monoclinic CoNiGeSi (space group No. 4) by DFT (PBEsol) -> density of states within about 0.2 eV of the Fermi level 0.474 states/eV per atom
hexagonal TaGe2 (tantalum digermanide) (space group No. 180), +1.5% biaxial strain in the (0001) plane by MS2 -> density of states within about 0.2 eV of the Fermi level 0.371 states/eV per atom